Computed values

According to r²SCAN, a carbon interstitial defect (Cᵢ) in Ni₁₃Pd₂ [P1̄] has a binding energy of one added C atom of -0.62 eV, a volume that one added C atom takes up of 4.6 Å³ and a change of the cell's net moment with one C atom added of -2.84 μB.